Within MACE-MPA-0 (machine-learned potential), PuGe₂ in #191 (remark: not the ground state) is found to have a C44 of 50.15 GPa, a Poisson's ratio (Voigt–Reuss–Hill average) of 0.377, an isotropic aggregate V_P of 3.400 km s⁻¹, a shear sound speed (polycrystalline) of 1.510 km s⁻¹ and a Debye characteristic temperature from elastic data of 182.9 K.

Within MACE-MPA-0 (machine-learned potential), La₄Pb₂O in #139 is found to have a C44 of 15.20 GPa, a Poisson's ratio (Voigt–Reuss–Hill average) of 0.300, an isotropic aggregate V_P of 3.156 km s⁻¹, a shear sound speed (polycrystalline) of 1.687 km s⁻¹ and a Debye characteristic temperature from elastic data of 179.9 K.

Mn4PdPtNi4 in P4/m was studied in PET-OMat-S (machine-learned potential), where its C44 equals 101.3 GPa, its Poisson's ratio (Voigt–Reuss–Hill average) equals 0.317, its isotropic aggregate V_P equals 4.901 km s⁻¹, its shear sound speed (polycrystalline) equals 2.539 km s⁻¹ and its Debye characteristic temperature from elastic data equals 360.7 K.

PbSnMg₂Se₄ in #160 was studied in PET-OMat-S (machine-learned potential), where its C44 equals 35.88 GPa, its Poisson's ratio (Voigt–Reuss–Hill average) equals 0.271, its isotropic aggregate V_P equals 3.939 km s⁻¹, its shear sound speed (polycrystalline) equals 2.209 km s⁻¹ and its Debye characteristic temperature from elastic data equals 250.8 K.

Within PET-OMAD-S (machine-learned potential), MgHgSn₂Sb₄ in #82 is found to have a C44 of 25.25 GPa, a Poisson's ratio (Voigt–Reuss–Hill average) of 0.306, an isotropic aggregate V_P of 3.445 km s⁻¹, a shear sound speed (polycrystalline) of 1.820 km s⁻¹ and a Debye characteristic temperature from elastic data of 186.6 K.

Within r²SCAN, Sr₂OsBiO₆ in #148 is found to have a C44 of 33.14 GPa, a largest local spin magnetic moment μ_spin of 2.146 μB, a Poisson's ratio (Voigt–Reuss–Hill average) of 0.377, an isotropic aggregate V_P of 4.940 km s⁻¹, a shear sound speed (polycrystalline) of 2.193 km s⁻¹ and a Debye characteristic temperature from elastic data of 301.7 K.

Sc2MnNi in P4/mmm was studied in PET-OMat-S (machine-learned potential), where its C44 equals 52.44 GPa, its Poisson's ratio (Voigt–Reuss–Hill average) equals 0.276, its isotropic aggregate V_P equals 5.084 km s⁻¹, its shear sound speed (polycrystalline) equals 2.828 km s⁻¹ and its Debye characteristic temperature from elastic data equals 368.6 K.

Within SevenNet-l3i5 (machine-learned potential), Mo₃Al₄ in #139 (using the Fe₃Al₄ cell parameters) is found to have a C44 of 131.9 GPa and a Poisson's ratio (Voigt–Reuss–Hill average) of 0.408.

Ag₂ScTlS₄ in #82 was studied in PET-OMat-S (machine-learned potential), where its C44 equals 13.97 GPa, its Poisson's ratio (Voigt–Reuss–Hill average) equals 0.412, its isotropic aggregate V_P equals 3.622 km s⁻¹, its shear sound speed (polycrystalline) equals 1.403 km s⁻¹ and its Debye characteristic temperature from elastic data equals 161.1 K.

Within SevenNet-0 (machine-learned potential), ZrPt2Sn in P42/mmc (remark: doubtful: it relaxed to a cell whose proportions differ from the given one's by over 8%) is found to have a C44 of 16.82 GPa, a Poisson's ratio (Voigt–Reuss–Hill average) of 0.437, an isotropic aggregate V_P of 3.450 km s⁻¹, a shear sound speed (polycrystalline) of 1.155 km s⁻¹ and a Debye characteristic temperature from elastic data of 146.7 K.

Sr₄ZnCdPb₄O₂S₁₂ in #81 was studied in MACE-MPA-0 (machine-learned potential), where its C44 equals 14.57 GPa, its Poisson's ratio (Voigt–Reuss–Hill average) equals 0.312, its isotropic aggregate V_P equals 3.452 km s⁻¹, its shear sound speed (polycrystalline) equals 1.803 km s⁻¹ and its Debye characteristic temperature from elastic data equals 200.9 K.

LiGaS2 in I-42d was studied in PET-MAD-S 1.6+D3(BJ) (machine-learned potential), where its C44 equals 36.40 GPa, its Poisson's ratio (Voigt–Reuss–Hill average) equals 0.289, its isotropic aggregate V_P equals 5.200 km s⁻¹, its shear sound speed (polycrystalline) equals 2.834 km s⁻¹ and its Debye characteristic temperature from elastic data equals 349.1 K.

Within SevenNet-l3i5 (machine-learned potential), ScPt₂Co in #123 is found to have a C44 of 83.63 GPa, a Poisson's ratio (Voigt–Reuss–Hill average) of 0.343, an isotropic aggregate V_P of 4.562 km s⁻¹, a shear sound speed (polycrystalline) of 2.229 km s⁻¹ and a Debye characteristic temperature from elastic data of 300.8 K.

Sc₃Sn in #221 was studied in LDA, where its C44 equals 45.79 GPa, its Poisson's ratio (Voigt–Reuss–Hill average) equals 0.302, its isotropic aggregate V_P equals 4.959 km s⁻¹, its shear sound speed (polycrystalline) equals 2.640 km s⁻¹ and its Debye characteristic temperature from elastic data equals 318.0 K.

Within r²SCAN, InAlO₃ in #161 (using the BiAlO₃ cell parameters) is found to have a C44 of 67.94 GPa, a Poisson's ratio (Voigt–Reuss–Hill average) of 0.235, an isotropic aggregate V_P of 6.436 km s⁻¹, a shear sound speed (polycrystalline) of 3.788 km s⁻¹ and a Debye characteristic temperature from elastic data of 560.4 K.

SrMoAsO₂ in #123 was studied in PET-OMAD-S (machine-learned potential), where its C44 equals 38.44 GPa, its Poisson's ratio (Voigt–Reuss–Hill average) equals 0.287, its isotropic aggregate V_P equals 6.226 km s⁻¹, its shear sound speed (polycrystalline) equals 3.400 km s⁻¹ and its Debye characteristic temperature from elastic data equals 446.8 K.